formula; case; theory; remark; result
bare Au(111); ordered monolayer of the phosphonic acid C6H7O3P (R-PO(OH)2 → RPO3* + H2, R = phenyl), 3.92 molecules per nm², 2 per cell; rev-vdW-DF2; "this kind of calculation missed its lab check; such tilts were far too large; without the herringbone reconstruction"; average cant angle of the tails, measured from the surface normal 1 degrees
zinc blende Al0.75Sc0.25N co-doped with 2.08% Zn and 2.08% Hf on the cation sites; zero pressure, one Al34Sc12HfZnN48 SQS; r2SCAN+rVV10; -; "effective coordination number around Al 4.0; mean Al bond length 1.907 Å; effective coordination number around Sc 4.0; mean Sc bond length 2.067 Å; effective coordination number around Zn 4.0; mean Zn bond length 2.036 Å"
Si–Ge bond oxidation reaction between SiH2(OH)-GeH3 (cluster representation of SiGe) and the aqueous H2O2/NH3 system; 3 additional explicit water molecules, 1 M preassociated etchant, stepwise oxidation; PBE0-D3(BJ)/SMD//B3LYP-D4; this method missed its lab check; "G(reactant complex) − G(separated reactants) at 25 °C 11.3 kJ mol⁻¹; free energy of TS1 (Si–O formation with H transfer) relative to the isolated reactants at 25 °C 33.1 kJ mol⁻¹; Gibbs free energy change for forming the intermediate adduct from the separated reactants at 25 °C 24.4 kJ mol⁻¹; Gibbs free energy of TS2 (Ge–O bond formation, Si–Ge and O–O bond cleavage, H transfer) relative to the separated reactants at 25 °C 35.7 kJ mol⁻¹; relative free energy of the product complex (PC) at 25 °C, with the sum of the isolated reactants set to zero -424.7 kJ mol⁻¹"
gaseous SiCl3(O2CH); name: trichloro(formato)silane; G0W0@ωB97X-D3(BJ)//ωB97X-D3(BJ); -; binding energy of occupied level 13 counted down from the HOMO, degenerate levels counted once 18.9 eV